Compound; Symmetry; System; Functional; Remark; Energy measured from that of the P6̄m2 ordering with an unlike-pair fraction of 0% [meV atom⁻¹]
hexagonal MoSeTe; P6̄m2; 7% unlike-species pairs, P6̄m2 ordering; DFT-LDA; doubtful: it includes the strain energy of another functional's geometry; -1.558